DFT results

When the Fe_{Zn} defect in ZnAl2GeN4 in I-42m, #121 is calculated with the study of a defect in HSE06 (with r2SCAN's lattice and size correction), the EC − ED (HSE06) is 2.31 eV and the deepest defect level from the nearest band edge (HSE06) is 1.94 eV. We ran a hydrogen-like model (on r2SCAN+rVV10's band mass) on the F_{Se} defect in ordered Bi2Te1.5Se1.5 in R3m, #160 (remark: a hydrogen-like estimate) and found that its EC − ED (HSE06) is 0.00 eV and its deepest defect level from the nearest band edge (HSE06) is 0.00 eV. We ran the study of a defect in HSE06 (with r2SCAN's lattice and size correction) on the Sc_{Ba} defect in Ba4ZrO6 in R-3c, #167 and found that its EC − ED (HSE06) is 0.48 eV and its deepest defect level from the nearest band edge (HSE06) is 0.48 eV. When the Hg_{Se} defect in ordered Hg0.75Cd0.25Se in Pmn2_1, #31 is calculated with a hydrogen-like model (on r2SCAN+rVV10's band mass) (remark: a hydrogen-like estimate), the EC − ED (HSE06) is 0.00 eV and the deepest defect level from the nearest band edge (HSE06) is 0.01 eV. We ran the study of a defect in HSE06 (with r2SCAN+rVV10's lattice and size correction) on B replacing Zn in ZnBeTe2 in P-4m2, No. 115 and found that its EC − ED (HSE06) is 0.61 eV, its HSE06 defect acceptor level above the VBM is 1.90 eV and its deepest defect level from the nearest band edge (HSE06) is 0.61 eV. When the As_{Ge} defect in Sc2Ge2O7 in Fd-3m, #227 is calculated with the study of a defect in HSE06 (with r2SCAN's lattice and size correction), the EC − ED (HSE06) is 1.40 eV, the HSE06 defect acceptor level above the VBM is 4.20 eV and the deepest defect level from the nearest band edge (HSE06) is 1.40 eV. We ran the study of a defect in HSE06 (with r2SCAN+rVV10's lattice and size correction) on the Ag_{i} defect in tungstenite (WS2) in P6_3/mmc, #194 and found that its EC − ED (HSE06) is 0.12 eV and its deepest defect level from the nearest band edge (HSE06) is 0.12 eV. When the P_{C} defect in C2N2 in Pbca, #61 is calculated with the study of a defect in HSE06 (with r2SCAN+rVV10's lattice and size correction), the EC − ED (HSE06) is 3.18 eV, the HSE06 defect acceptor level above the VBM is 4.99 eV and the deepest defect level from the nearest band edge (HSE06) is 2.91 eV. When the Sb_{i} defect in SbAsSe3 in Pnma, #62 is calculated with a hydrogen-like model (on r2SCAN+rVV10's band mass) (remark: a hydrogen-like estimate), the EC − ED (HSE06) is 0.00 eV. When the As_{Te} defect in XeTe2O2F10 in P2_1/c, #14 is calculated with the study of a defect in HSE06 (with r2SCAN+rVV10's lattice and size correction), the EC − ED (HSE06) is 4.51 eV, the HSE06 defect acceptor level above the VBM is 1.85 eV and the deepest defect level from the nearest band edge (HSE06) is 1.85 eV. We ran the study of a defect in HSE06 (on r2SCAN's structures) on the W_{Hf} defect in ordered Hf0.25Zr0.75O2 in P1, #1 and found that its EC − ED (HSE06) is 2.24 eV, its HSE06 defect acceptor level above the VBM is 5.06 eV and its deepest defect level from the nearest band edge (HSE06) is 2.61 eV. When Sc on Sn's site in ZrSnO3 in R-3 is calculated with the study of a defect in HSE06 (with r2SCAN+rVV10's lattice and size correction), the EC − ED (HSE06) is 0.66 eV and the deepest defect level from the nearest band edge (HSE06) is 0.66 eV. We ran the study of a defect in HSE06 (with r2SCAN's lattice and size correction) on the Mn_{Ca} defect in Ca2Ge7O16 in P-4b2, #117 and found that its EC − ED (HSE06) is 3.93 eV and its deepest defect level from the nearest band edge (HSE06) is 1.18 eV. When the Te_{i} defect in PbS in Cmcm, #63 is calculated with the study of a defect in HSE06 (with r2SCAN+rVV10's lattice and size correction), the EC − ED (HSE06) is 1.15 eV and the deepest defect level from the nearest band edge (HSE06) is 0.50 eV. When the Zn_{i} defect in ordered CuGaTe1.5S0.5 in C2, #5 is calculated with the study of a defect in HSE06 (with r2SCAN+rVV10's lattice and size correction), the EC − ED (HSE06) is 0.84 eV and the deepest defect level from the nearest band edge (HSE06) is 0.72 eV. When the F_{O} defect in rutile SnO2 in P4_2/mnm, #136 is calculated with a hydrogen-like model (on r2SCAN's band mass) (remark: a hydrogen-like estimate), the EC − ED (HSE06) is 0.03 eV and the deepest defect level from the nearest band edge (HSE06) is 0.03 eV. We ran the study of a defect in HSE06 (with r2SCAN's lattice and size correction) on the Mn_{Mg} defect in ordered Mg0.75Cd0.25S in P-43m, #215 and found that its EC − ED (HSE06) is 3.57 eV and its deepest defect level from the nearest band edge (HSE06) is 0.21 eV. When the Te_{C} defect in C6O2F4 in P2_1/c, #14 is calculated with the study of a defect in HSE06 (with r2SCAN+rVV10's lattice and size correction), the EC − ED (HSE06) is 1.54 eV and the deepest defect level from the nearest band edge (HSE06) is 1.29 eV. When the Br_{i} defect in layered LiNbO2 is calculated with the study of a defect in HSE06 (with r2SCAN's lattice and size correction), the EC − ED (HSE06) is 1.02 eV, the HSE06 defect acceptor level above the VBM is 1.63 eV and the deepest defect level from the nearest band edge (HSE06) is 1.02 eV. When interstitial Ag in scheelite-type YVO4 in I41/a is calculated with the study of a defect in HSE06 (with r2SCAN's lattice and size correction), the EC − ED (HSE06) is 1.52 eV and the deepest defect level from the nearest band edge (HSE06) is 1.52 eV. We ran a hydrogen-like model (on r2SCAN's band mass) on the Ge_{In} defect in CdIn2SnAs4 in I-42m, #121 (remark: a hydrogen-like estimate) and found that its EC − ED (HSE06) is 0.00 eV and its deepest defect level from the nearest band edge (HSE06) is 0.00 eV. When the Tc_{Lu} defect in Lu3Ga5O12 garnet is calculated with the study of a defect in HSE06 (in r2SCAN's lattice), the EC − ED (HSE06) is 2.32 eV and the deepest defect level from the nearest band edge (HSE06) is 2.32 eV. When Co on Cd's site in Cd2OS in I-42d is calculated with the study of a defect in HSE06 (in r2SCAN's lattice), the EC − ED (HSE06) is 0.89 eV and the deepest defect level from the nearest band edge (HSE06) is 0.45 eV. When the Cu_{Sn} defect in K2SnSe2 in P2_1/c, #14 is calculated with the study of a defect in HSE06 (with r2SCAN+rVV10's lattice and size correction), the EC − ED (HSE06) is 1.20 eV, the HSE06 defect acceptor level above the VBM is 0.61 eV and the deepest defect level from the nearest band edge (HSE06) is 0.61 eV.